DFT results

PBEsol gives UCo2 [Fd-3m] (remark: without LO-TO splitting) a maximum zone-center phonon frequency (no LO-TO splitting) of 358 1/cm.
LDA predicts that Mn3GeSn2 [P6/mmm] (spin polarisation off) (remark: doubtful: it includes the strain energy of another functional's geometry) has an energy relative to the FM-initialized state of 6.25 meV per Mn atom.
r2SCAN predicts that Pb4GeSi7 [P3m1] (at 2 GPa) (remark: doubtful: the cell's symmetry or starting geometry may have kept it from a lower structure) has a DOS within ~0.4 eV of E_F of 0.399 states/eV per atom.
PET-OMat-S (machine-learned potential) gives Ag8SbP2 [C2/m] a lowest optical-branch frequency at the BZ center (negative for an imaginary mode) of 14.21 1/cm.
PBEsol predicts that intermetallic CoNiCuAl [P4mm] has a ΔH_f of -0.13 eV atom⁻¹.
MS1 gives C18H4F4N4O4 [P-1] (remark: doubtful: it includes the strain energy of another functional's geometry) a ΔH_f of -0.29 eV atom⁻¹.
HSE06 gives intermetallic CrNi2Ga [P4/mmm] a DOS within ~0.2 eV of E_F of 0.358 states/eV per atom, a spin polarization ratio near the Fermi energy of 15.63 % and a largest local magnetic moment (spin contribution) of 3.459 μ_B.
optPBE-vdW gives silane (SiH4) [I-43m] (under biaxial strain of -0.8% in the (111) plane) (remark: doubtful) an orientationally averaged effective hole mass (harmonic average) of 1.458 m₀.
PBEsol gives scandium copper germanide (Sc2Cu6Ge) [C2/m] (+3% uniaxial deformation along [100], cell otherwise fixed) (remark: doubtful) an E_strain of 7.929 meV per atom.
LAK predicts that ordered Cs2.5K0.5As [P-6m2] (remark: doubtful: it includes the strain energy of another functional's geometry) has a ΔH_f of -0.38 eV atom⁻¹.
vdW-DF-cx gives intermetallic FePt2Pd [Pmmm] (using the FePt2Ni cell parameters) a DOS within ~0.2 eV of E_F of 0.971 states/eV per atom, a mean magnitude of the group velocity on the Fermi surface of 3.655 10⁵ m/s, a spin polarization ratio near the Fermi energy of 6.47 % and a largest local magnetic moment (spin contribution) of 2.939 μ_B.
HSE06+D3 gives antimony pentafluoride (SbF5) [I4/m] a computed bandgap of 6.22 eV.
PET-OMat-S (machine-learned potential) predicts that CrCo3S4 [P-43m] (+2% biaxial strain in the (001) plane, other dimensions held) has an E_strain of 5.547 meV per atom and an average of the two in-plane principal stresses (tension taken as positive) of 2.489 GPa.
HISS predicts that gold niobium selenide (Au2NbSe) [R-3m] has an average volume per atom of 20.3 A^3/atom.
PBEsol gives W5SiN6 [P3m1] an elastic tensor component C33 of 621.2 GPa, an elastic tensor component C44 of 66.43 GPa, a ν_VRH of 0.379, a polycrystalline longitudinal sound velocity of 5.734 km/s, an isotropic aggregate V_S of 2.535 km/s and a Debye temperature Θ_D from the average sound velocity of 381.4 K.
MACE-MPA-0 (machine-learned potential) gives intermetallic CoTi3Cu4 [P4mm] a ΔH_f of -0.08 eV atom⁻¹.
PBEsol gives Zn6S2Se3Te [Pm] a m_e* of 0.11 m₀.
r2SCAN+rVV10 gives ilmenite-type MgGeO3 [R-3] (-0.5% uniaxial strain along [0001]) an orientationally averaged effective hole mass (harmonic average) of 2.001 m₀.
HSE06+D3(BJ) gives S2As2O9 [P21/c] a m_e* of 1.43 m₀.
AM05 predicts that intermetallic Hf4Ta4MnFe7 [P-43m] (remark: doubtful: it includes the strain energy of another functional's geometry) has a ΔH_f of -0.27 eV atom⁻¹.
r2SCAN gives intermetallic TiTaCo [Fmmm] a first-shell Co bond distance (max.) of 2.571 Å.
LDA predicts that intermetallic ZrIr8 [I4/mmm] has a DOS within ~0.2 eV of E_F of 1.124 states/eV per atom.
PBEsol gives intermetallic Sc2CdGa2 [P4/mbm] an average volume per atom of 19.0 A^3/atom.
PET-OMAD-S (machine-learned potential) gives lithium gallium tin selenide (LiGaSnSe4) [Ama2] a bulk elastic modulus of 24 GPa.
r2SCAN predicts that ordered Zr0.5Ti0.5SnS4 [C2/m] has a mean Ti-site bond distance (CN = 6) of 2.464 Å.
PBEsol predicts that BaAsBS4 [C2/m] has an orientationally averaged effective hole mass (harmonic average) of 1.261 m₀.
PBEsol gives alpha-PbO2-type tin dioxide [Pbcn] (under biaxial strain of -4.5% in the (100) plane) an E_onset (α = 10 μm⁻¹) of 3.599 eV, an optical reflectivity at a wavelength of 589 nm of 15.67 %, a refractive index at a wavelength of 589 nm of 2.303, a k (589 nm) of 0.115, a refractive index at a wavelength of 193 nm of 2.208 and a k (193 nm) of 0.780. In the lab, unstrained SnO2 (rutile, P42/mnm) shows a refractive index of 2.006.
BLYP+D3 gives ordered In0.75Al0.25As [Cm] a computed bandgap of 0.00 eV.
N12 gives PbSrPBr [R3m] an average volume per atom of 31.0 A^3/atom.
HSE06 gives SrCuF4 [I4/mcm] a largest local magnetic moment (spin contribution) of 0.806 μ_B.
r2SCAN predicts that intermetallic Mo2Ru3 [P3m1] (external pressure of 4 GPa) has a relative change in volume ΔV/V_0 of -1.296 %.
PBEsol gives rubidium chloride (RbCl2) [I4/mmm] (under biaxial strain of -1.5% in the (110) plane) an average volume per atom of 33.0 A^3/atom.